DFT results

compound & symmetry & theory & remark & net magnetic moment [μB/atom] \\
\hline
orthorhombic KPd$_2$ & Cmcm & r2SCAN meta-GGA & - & 0.00 \\
CsTa2WTeSe3S2 & P1 & r2SCAN meta-GGA & - & 0.00 \\
orthorhombic ordered SnSe$_{0.5}$S$_{0.5}$ & Pmc2$_1$ & r2SCAN+rVV10 & - & 0.00 \\
orthorhombic W$_5$Re$_2$C$_7$ & Amm2 & r2SCAN meta-GGA & - & 0.00 \\
monoclinic GeSiB$_5$ & Cm & r2SCAN meta-GGA & - & 0.00 \\
Be2SnSiAs4 & Pc & r2SCAN+rVV10 & - & 0.00 \\
LiCrF6 & P-1 & r2SCAN+U+rVV10 & the magnetic order is undecided & 0.12 \\
orthorhombic BeSnAsP & I2$_1$2$_1$2$_1$ & r2SCAN+rVV10 & - & 0.00 \\
Th3P4-type Hf$_3$N$_4$ & - & r2SCANh & - & 0.00 \\
rhombohedral ScInO$_3$ & R3c & HSE06 hybrid DFT & - & 0.00 \\
Mg2Co2SnGe & P4/nmm & r2SCAN meta-GGA & - & 0.00 \\
arsenopyrite-type CoSb$_2$ & - & r2SCAN meta-GGA & - & 0.00 \\
rhombohedral MgAl$_2$Te$_2$Se$_2$ & R$\bar{3}$m & HSE06+D3 & - & 0.00 \\
triclinic Ba$_4$Ge$_5$Si$_3$O$_{20}$ & P1 & HSE06 hybrid DFT & - & 0.00 \\
orthorhombic Li$_2$PdGeO$_4$ & Pnnm & r2SCAN meta-GGA & - & 0.00 \\
tetragonal Pa$_2$N$_3$F & P4$_2$/mcm & r2SCAN meta-GGA & - & 0.00 \\
TbP5O14 & P21/c & r2SCAN meta-GGA & 4f moments left out & 0.00 \\
cubic Sc2O3 & Ia-3 & r2SCAN+rVV10 & - & 0.00 \\
Mo5Os4Ir15 & P-6m2 & r2SCAN meta-GGA & - & 0.00 \\
hexagonal YFe$_3$GaB & P6/mmm & r2SCAN meta-GGA & - & 0.00 \\
monoclinic MnSi$_2$ & C2/m & r2SCAN meta-GGA & - & 0.00 \\
cubic Pt$_9$As$_8$ & Fm$\bar{3}$m & r2SCAN+rVV10 & - & 0.00 \\
tetragonal Ca$_9$Pt$_2$O$_9$ & I4/mmm & r2SCAN meta-GGA & the magnetic order is undecided & 0.08 \\
Li2Si2O5 & Ccc2 & r2SCAN meta-GGA & - & 0.00 \\
orthorhombic Ni$_2$Pt & Immm & r2SCAN meta-GGA & - & 0.67 \\
orthorhombic CsBe$_3$Si$_5$P$_9$ & P222$_1$ & r2SCAN+rVV10 & - & 0.00 \\
monoclinic Li$_4$CdGe$_2$Te$_2$Se$_5$ & Cc & r2SCAN+rVV10 & - & 0.00 \\
orthorhombic Pd$_{31}$Se$_6$ & Cmm2 & r2SCAN+rVV10 & the magnetic order is undecided & 0.08 \\
tetragonal Fe$_2$Pt & P4/mmm & r2SCAN meta-GGA & - & 2.13 \\
monoclinic Ti$_5$O$_7$ & C2/m & r2SCAN+U & - & 0.00 \\
tetragonal Mg$_{12}$Zn$_3$MoTe$_{16}$ & I$\bar{4}$2m & r2SCAN+rVV10 & the magnetic order is undecided & 0.12 \\
monoclinic Hf$_4$As$_8$O$_{27}$ & P2$_1$ & r2SCAN meta-GGA & - & 0.00 \\